Computed values

RbAuPSeS2 [C2/m, no. 12] / r²SCAN+rVV10 / occupation n_4p per Rb atom: 6.0 / band center ε_4p − E_VBM of occupied Rb states: -10.16 eV / occupation n_5d per Au atom: 9.6 / band center ε_5d − E_VBM of occupied Au states: -3.11 eV / occupation n_3p per P atom: 3.0 / occupation n_4p per Se atom: 4.6
Mg4IrZn2 [R-3m] / r²SCAN / unscreened Drude plasma energy: 5.02 eV / lowest unscreened intraband plasma energy over electric-field directions: 3.64 eV / lowest plasmon energy: 13.33 eV / LSPR quality factor −ε′/ε″ (λ = 633 nm): 0.29 / solar energy absorption of an opaque layer: 37 % / daylight transmittance of a 10 nm film: 20 %
ScHf5C6 [C2/m, no. 12] / r²SCAN / calculated E_g^SOC: 0.00 eV
LaRu2In2B [P4/mmm, no. 123] / r²SCAN / Ru–B nearest-neighbor distance: 2.15 angstrom / Ru–In nearest-neighbor distance: 2.69 angstrom / La–B nearest-neighbor distance: 3.03 angstrom
Ca5Cu2In [I4/mcm] / r²SCAN / occupation n_3d per Cu atom: 9.9 / mean energy of the filled copper 3d states measured from the Fermi level: -2.99 eV / occupation n_5s per In atom: 1.7 / mean energy of the filled indium 5s states measured from the Fermi level: -5.31 eV / occupation n_5p per In atom: 3.8 / mean energy of the filled indium 5p states measured from the Fermi level: -1.18 eV
Rb4CaU3S12 [Im-3m, no. 229] / r²SCAN+rVV10 / calculated band gap: 0.62 eV
La3AlTiS7 [P63] / r²SCAN / magnetization M: 0.17 μB/atom
LiBaF4 [P-1, no. 2] / r²SCAN / effective mass of electrons: 21.00 m₀